Calculated properties

Compound	Space group	Case	Method	Distance from Zr to its nearest atom (at the core, charge +1) [Å]	Löwdin charge of Zr (at the core, charge +1) [e]	Hirshfeld moment of Zr (at the core, charge +1) [μB]	Distance of its best site from the core's centre (charge +1) [Å]	Excess Voronoi volume of its best site in the clean core (charge +1) [%]
silicon	Fd-3m	Zr_i at the core of the undissociated 60° dislocation, Burgers vector 1/2⟨110⟩, line along ⟨110⟩, glide plane (111), core structure: glide set, with a 5/7 ring and its core atoms paired along the line, one defect per 15.4 Å of line	DFT (r2SCAN)	2.62	0.54	0.28	2.2	6.7